{"formula": "gaseous InCl2(iPr-amd)⁻", "case": "doublet, anion of: dichloro(N,N'-diisopropylacetamidinato)indium", "xc": "ωB97X-D3(BJ)", "length of the shortest bond between central In and ligand Cl [Å]": 2.466, "longest centre–ligand distance r_max(In–Cl) [Å]": 2.530, "length of the shortest bond between central In and ligand N [Å]": 2.235, "longest centre–ligand distance r_max(In–N) [Å]": 2.416, "Cl-In-Cl bond angle [degrees]": 108, "narrowest Cl–In–N angle [degrees]": 96}